First-principles data

Q: What does WC give for tetragonal ordered Hf0.5Zr0.5AgCuAl (P-4m2, tetragonal)?
A: The enthalpy of formation is -0.2 eV per atom.